Computed values

At the r2SCAN+rVV10 level, a monoclinic Na$_{2}$CrF$_{4}$(010) slab (space group P2$_{1}$/c) (4.7 Å film) shows a surface energy of 0.4 J/m². At the SG4 level, the (100) surface of tetragonal zircon BiVO4 (space group I41/amd) (11.0 Å film) (remark: doubtful: it includes the strain energy of another functional's geometry) shows a surface energy of 0.3 J/m².